Calculated properties

At the a calculation of the electrons' pair interaction (RPA screening on LDA's bands, with Morel-Anderson retardation) level, InPb3 [Pm-3m, #221] shows a renormalised Coulomb pseudopotential (phonon energy 25 meV) of 0.10.